{"formula": "ScAl₇N₈", "sg": "No. 8", "case": "Clᵢ, atomically ordered alloy", "xc": "r2SCAN", "remark": "the guest may have taken a host atom's site; this charge state isn't settled", "distance from the Cl atom to its nearest neighbour, Al (charge +4) [Å]": 2.29}